Computed values

According to r2SCAN, O at the asymmetric 52.2° grain boundary (3 -4 0)/(2 -11 10) (Σ75) in bcc Mo (lowest arrangement found, 5.37 solute atoms per nm²) (remark: not checked against measurements; a lower structure may exist) has a segregation energy from its most stable site in bulk Mo (negative if bound) (mean per solute atom) of -2.76 eV.